Formula & Space group & Case & Theory & Result \\
\hline
TiCo8 & I4/mmm & - & GGA-PBEsol & net magnetic moment μ 1.2 μB/atom \\
orthorhombic ordered CaMgSi$_{0.5}$Ge$_{0.5}$ & Imma & - & HSE & formation energy from the elements -0.5 eV/atom \\
tetragonal MgCs$_2$Cl$_4$ & I4/mmm & - & HSE & formation energy from the elements -2.1 eV/atom \\
MgY3Ag4 & P4/mmm & Cu substituting for Ag, 1 in 16 & PET-OMat-S (machine-learned potential) & ΔE$_{sub}$ 0.3 eV \\